DFT results

## CdGa2O4 (P-42m), +2.4% biaxial strain in the (001) plane
r2SCAN+D4 results
mean atomic volume: 14.2 Å³ per atom

## MnPt5 (No. 65)
DFT (LDA) results
net spin moment: 0.74 Bohr magnetons per atom

## Nb2CSe2 (No. 166)
r2SCAN+D3(BJ) results
formation energy per atom: -0.93 eV per atom

## BaO4IBr (No. 41)
vdW-DF-C09 results
remark: doubtful: it relaxed to a cell whose proportions differ from the given one's by over 8%
formation energy per atom: -1.17 eV per atom

## Ga2Al3O8 (C2/m), +1% biaxial strain in the (010) plane
DFT (r2SCAN) results
calculated band-gap energy: 0.00 eV

## beta-GaSe (P63/mmc), +0.75% uniaxial strain along [1-100]
r2SCAN+D3(BJ) results
mean strain normal to the load axis: -0.162 %

## ordered ZnS0.25Se0.5Te0.25 (No. 25)
PET-OMAD-S (machine-learned potential) results
formation energy per atom: -0.62 eV per atom

## B2NP (No. 26), +2.4% biaxial strain in the (001) plane
DFT (r2SCAN) results
lowest Γ-point phonon frequency excluding acoustic modes (imaginary reported as negative): 258.4 1/cm
κl,avg (300 K): 52.86 W/m-K
Tr(κL)/3 at 300 K with zero isotopic mass variance: 55.46 W/m-K